Within DFT-r2SCAN, Ba4Mn2TaSbO11F (Cmc2_1) is found to have an average volume per atom of 14.3 Å³ per atom. Within DFT-r2SCAN, CaMgCo2N2 (P-4m2) is found to have an average volume per atom of 13.5 Å³ per atom. Hg3P2I2 (R-3m) was studied in r2SCAN+rVV10, where its average volume per atom equals 30.0 Å³ per atom. PtCu2P2 (P1) was studied in r2SCAN+rVV10, where its average volume per atom equals 14.0 Å³ per atom.